Simulation summary

MACE-MPA-0 (machine-learned potential) predicts that orthorhombic Au₂Hg₆SO₃ (Pmm2) (remark: doubtful: it includes the strain energy of another functional's geometry) has an energy of mixing from AuHg3O2 and AuHg3S2 in the Pmma structure of 2.979 meV/atom. MACE-MPA-0 (machine-learned potential) predicts that orthorhombic Au₂Hg₆S₃O (Pmm2) (remark: doubtful: it includes the strain energy of another functional's geometry) has an energy of mixing from AuHg3O2 and AuHg3S2 in the Pmma structure of -8.086 meV/atom.